First-principles data

Calculations on Cu_i diffusion in HfZrO4 (HZO) in Pc (an ordered alloy, path: the lowest for long-range travel along one line, charge +1) with GGA-PBEsol (remark: not checked against measurements) yield an activation barrier for hopping of 1.12 eV.